Se3 Sn2 Te3 Ti1 in Cm, no. 8; r²SCAN+rVV10 (remark: doubtful: two programs disagree under rev-vdW-DF2); conventional-cell β 104.5 degrees
UCd2P2O10 in C2/m; GGA-PBEsol (remark: doubtful); conventional-cell β 111.1 degrees
C<sub>7</sub>H<sub>5</sub>Bi in Pc, no. 7; HSE06+D3 (remark: doubtful: two programs disagree under rVV10); conventional-cell β 94.08 degrees